First-principles data

Calculations on MnCo(11-20) surface [#187] (film thickness 6.1 Å) with WC (remark: doubtful: it includes the strain energy of another functional's geometry) yield a surface energy σ of 3.47 J m⁻².
Calculations on Fe3Co2Pd(100) surface [#65] (film thickness 8.0 Å) with EAM (force field) yield a surface energy σ of 1.64 J m⁻².
With DFT (LDA), we obtain for the (110) surface of ScPdZnAl [F-43m] (4.5 Å film) (remark: doubtful: it includes the strain energy of another functional's geometry) a surface energy σ of 1.68 J m⁻².
Calculations on C49 TiSi2(100) surface [#63] (film thickness 7.0 Å) with DFT-r2SCAN yield a surface energy σ of 2.12 J m⁻².